First-principles data

| formula | space group | case | functional | remark | result | observed |
|---|---|---|---|---|---|---|
| monoclinic VSnS4 | No. 10 | nanosheet, layer number N = 1 | PBE+D3(BJ) | doubtful: the cell's symmetry or starting geometry may have kept it from a lower structure | DOS within ~0.2 eV of E_F 0.444 states/eV per atom; spin polarization near the Fermi level 70.68 % | - |
| monoclinic ordered Hf0.5Ti0.5O2 | No. 4 | neutral O monovacancy (site 3 of 4), 24 atoms/cell | HSE06 | - | computed max. energy gap near E_F 3.246 eV; computed occupied-unoccupied gap 0.592 eV | Hf0.5Ti0.5O2 (orthorhombic, Pbcn): optical gap = 3.42 eV (film, annealed, indirect allowed transition, XPS Hf:Ti 0.38:0.62, optical absorption) |
| hexagonal Ti5Si3C | No. 193 | - | PBEsol | - | DOS within ~0.4 eV of E_F 0.565 states/eV per atom | - |
| gamma titanium monoaluminide (101) surface | - | 13.9 Å thick layer | PBE | - | DOS within ~0.2 eV of E_F 1.114 states/eV per atom | - |
| monoclinic ordered In0.25Ga0.5Al0.25P (010) surface | No. 8 | 5.9 Å thick layer | r2SCAN | - | valence band maximum below the vacuum level 5.9 eV | - |
| orthorhombic ordered W0.5Mo0.5Se2 | No. 51 | nanosheet, 2-layer | r2SCAN+rVV10 | - | valence band maximum below the vacuum level 5.2 eV | - |
| monoclinic ordered LaTa0.5Nb0.5O4 | No. 3 | - | PBEsol | - | computed max. energy gap near E_F 3.494 eV; computed occupied-unoccupied gap 3.494 eV | - |
| monoclinic BiSb3Se2Te4 | No. 8 | - | LDA | doubtful: it includes the strain energy of another functional's geometry | formation enthalpy -0.1 eV atom⁻¹ | - |
| zircon-type yttrium vanadate (100) surface | - | 7.1 Å thick layer | PBEsol | - | surface energy 0.6 J/m^2 | - |
| trigonal Al6N5P | No. 156 | neutral N monovacancy (site 2 of 5), 36-atom cell, chemical potentials of the pure elements | PBE+D3(BJ) | doubtful: it includes the strain energy of another functional's geometry | defect formation energy 6.0 eV | - |
| monoclinic ordered Sc0.75In0.25N (010) surface | No. 11 | 4.9 Å thick layer | SCAN | doubtful: it includes the strain energy of another functional's geometry | surface energy 2.8 J/m^2 | - |
| orthorhombic Si3GeSn2 (100) surface | No. 44 | hydrogen-terminated film, 8.2 Å thick | r2SCAN | - | surface energy γ relative to the bulk crystal and gas-phase H2 0.156 J/m^2 | - |
| Hf3ZrC2N2 | Pmm2 | - | MS2 | - | DOS within ~0.4 eV of E_F 0.194 states/eV per atom | - |
| trigonal TiMo3Fe8 | No. 156 | - | PBE | - | DOS within ~0.4 eV of E_F 1.396 states/eV per atom | - |
| trigonal CdH2O2 | No. 164 | nanosheet, 4-layer | rev-vdW-DF2 | - | conduction-band effective mass 0.29 m0 | - |
| trigonal ordered In0.5Ga0.5Se | No. 164 | Cd dopant on a Ga site, doped at 1 in 8, biaxially strained by -1.2% in the (0001) plane | PBEsol+D3(BJ) | doubtful: the moment doesn't fit the electron count, so bands are partly filled on this k-mesh | total magnetization of the cell 0.551 Bohr magnetons; highest spin magnetic moment among all atomic sites 0.021 Bohr magnetons | - |
| orthorhombic ordered Hf0.25Zr0.5Ti0.25O2 | No. 25 | - | PBE | - | mean separation ⟨d⟩ between titanium and its 4 closest neighbors 1.992 Å | - |
| triclinic BaFe2P2O8 | No. 2 | - | PBE | - | cell volume per atom 13 Å³ per atom | - |
| rhombohedral Ti4C3N | No. 166 | neutral antisite N on the C sublattice (site 1 of 2), 32-atom cell, chemical potentials of the pure elements | PBE | - | defect formation energy -1.7 eV | - |
| CoNi2Si6 | P-3m1 | (11-20) surface, 3.8 Å film | PET-OMat-S (machine-learned potential) | - | surface energy 1.4 J/m^2 | - |
| cubic Ti4Pt4SnPb3 | No. 215 | - | MACE-MPA-0 (machine-learned potential) | - | aggregate shear-wave velocity V_S 1.827 km s⁻¹; Debye temperature derived from elastic moduli 221.9 K | - |
| cubic Al3Co | No. 221 | - | PET-OMat-S (machine-learned potential) | - | cell volume per atom 14 Å³ per atom | - |
| orthorhombic ordered TiSi0.75Ge0.25 | No. 69 | - | r2SCAN | - | DOS within ~0.4 eV of E_F 0.563 states/eV per atom | - |
| fcc metallic silver (111) surface | - | 12.0 Å thick layer | MACE-MPA-0 (machine-learned potential) | - | surface energy 0.7 J/m^2 | Ag (Fm-3m): mean surface energy = 1.14 J/m² (crystal-vapour) |